DFT results

[ωB97X-D3(BJ)] gaseous GaO⁻, singlet, anion of: gallium monoxide: zero-point energy = 0.052 eV, harmonic wavenumber = 838 cm-1